{"formula": "Al1 Cu1 Ti2", "sg": "#11", "xc": "r2SCAN meta-GGA", "separation of the closest pair of atoms [Å]": 2.506}